Simulation summary

With r2SCAN+D4, we obtain for a 2D slab of InAlO₃ (bilayer, one layer rotated by 180°, O over deeper-lying O) a calculated band gap E_g of 0.00 eV. Calculations on Y₂Al₂SiGe [#12] ((2,2) superlattice) with PET-OMAD-S (machine-learned potential) yield a bulk modulus B_0 of 86 GPa. With PBE, we obtain for BaSrCuO2Te [P4/mmm] (2 + 2 superlattice) a formation energy from the elements of -1.71 eV/atom. With LDA, we obtain for a sheet of BN (two layers, turned 180°, N over B) a calculated band gap E_g of 4.27 eV. With LDA, we obtain for Sn₂Ge₂Se₂TeS [#6] ((2,2) superlattice) a conduction-band effective mass of 0.23 mₑ. With HSE06@PBE, we obtain for a 2D slab of MoSe₂ (180°-twisted bilayer, Se-on-Se stacking) a calculated band gap E_g of 1.94 eV. With PBEsol0, we obtain for a sheet of WS2 (two layers, parallel, S over W) (remark: doubtful) a VBM depth below vacuum of 6.05 eV. With HSE06@PBE, we obtain for Zn₂SeS [#156] ((2,2) superlattice) a calculated band gap E_g of 2.58 eV. With HSE06@PBE, we obtain for a 2D slab of InGaS₂ (two monolayers in the same orientation, sulfur above sulfur) (remark: doubtful) a VBM depth below vacuum of 6.93 eV. Calculations on Ge₄S₂TeSe [#6] ((2,2) superlattice) with LDA yield a calculated band gap E_g of 0.36 eV. Calculations on HfTiSiGe [#6] with PET-MAD-S 1.6 (machine-learned potential) yield a Hill shear modulus of 80.38 GPa, an E_VRH of 199.9 GPa, a Poisson's ratio (Hill) of 0.243, a v_L (polycrystal) of 5.363 km s⁻¹, a v_t (polycrystal) of 3.124 km s⁻¹ and an elastic Debye temperature θ_D of 405.4 K. With PBEsol, we obtain for Pd₂CoNiGe₂Si₂ [#6] ((2,2) superlattice) a volume per atom of 13.8 Å³ per atom. Calculations on NaLiAl₂S₄ [#156] ((3,3) superlattice) with PBE yield a formation energy from the elements of -1.05 eV/atom. Calculations on TiMo₂RuCN [#44] ((1,1) superlattice) with r2SCAN yield a density ρ of 8.512 g/cm^3, a ⟨d_NN⟩ of 2.041 Å, a unit-cell parameter a of 4.251 Å, a lattice constant b of 4.278 Å, a unit-cell parameter c of 7.870 Å and a mean separation ⟨d⟩ between nitrogen and its 6 closest neighbors of 2.097 Å. Calculations on a 2D slab of Al₂TeSe (180°-twisted bilayer, Se-on-Te stacking) with PBE+D3(BJ) (remark: doubtful) yield a VBM depth below vacuum of 5.00 eV. With PBE, we obtain for Al2VSbO8 [P3m1] (2 + 2 superlattice) a formation energy from the elements of -2.25 eV/atom. Calculations on CoPd₂Ni₂ [#160] with PBEsol yield a formation energy from the elements of 0.08 eV/atom. Calculations on a sheet of HfSeTe (two layers, parallel, Te over Se) with PBE+D3(BJ) yield an electronic density of states near the Fermi level (within about 0.2 eV) of 0.214 states/eV per atom and a bilayer binding energy of 0.287 J/m². Calculations on CrFe [#123] ((3,3) superlattice) with PBEsol yield a volume per atom of 10.9 Å³ per atom. Calculations on a 2D slab of GeSb₂Te₄ (180°-twisted bilayer, Te-on-Sb stacking) with PBE (remark: doubtful: so small a gap may close between the k-points) yield a calculated band gap E_g of 0.02 eV. With PBE, we obtain for Ni₄GaGeAl₂ [#123] ((2,2) superlattice) an electronic density of states near the Fermi level (within about 0.4 eV) of 0.391 states/eV per atom. With rev-vdW-DF2, we obtain for a 2D slab of GeC (bilayer, 180° twist, C above a hollow site) a bilayer binding energy of 0.301 J/m². Calculations on MoWS₃Se [#156] ((2,2) superlattice) with HSE06@PBE yield a calculated band gap E_g of 1.21 eV. Calculations on CeCuSn [#194] with PBEsol yield a formation energy from the elements of -0.44 eV/atom. With PET-OMAD-S (machine-learned potential), we obtain for CdHgSSe [#160] a volume per atom of 26.7 Å³ per atom. Calculations on NbMoSe₂S₂ [#156] ((4,4) superlattice) with optB88-vdW (remark: doubtful) yield an electronic density of states near the Fermi level (within about 0.4 eV) of 0.397 states/eV per atom. Calculations on TaTiRu2Rh2Co2 [Pmmm] (2 + 2 superlattice) with PBEsol yield an electronic density of states near the Fermi level (within about 0.4 eV) of 1.032 states/eV per atom. Calculations on La₂MnCoGe₂ [#115] with SevenNet-l3i5 (machine-learned potential) yield an elastic constant C44 of 9.18 GPa and a maximum zone-centre vibrational frequency of the computational cell of 226.4 cm-1. With LDA, we obtain for a sheet of NbS2 a vacuum work function of 6.34 eV. Calculations on In2AlAs2Sb [Imm2] with PBE yield a density ρ of 4.925 g/cm^3, a ⟨d_NN⟩ of 2.636 Å, a unit-cell parameter a of 4.360 Å, a lattice constant b of 4.396 Å, a unit-cell parameter c of 18.58 Å and a mean separation ⟨d⟩ between indium and its 4 closest neighbors of 2.718 Å. With rVV10, we obtain for TaMo2 [Fmmm] an electronic density of states near the Fermi level (within about 0.4 eV) of 0.563 states/eV per atom. Calculations on Sc₂GaAlO₆ [#146] with SevenNet-0 (machine-learned potential) yield a volume per atom of 10.5 Å³ per atom.